- Ge3S2I2 (space group C2/m, monoclinic): DFT-r2SCAN hole mass (harmonic mean over directions) 0.166 m_e